First-principles data

* rhombohedral Ga₆InSb₇ in R3m, no. 160, +2% uniaxial strain along [11-20]: r2SCAN E(ε) − E(0) 2.834 meV atom⁻¹, σ_uniaxial (tensile > 0) 1.542 GPa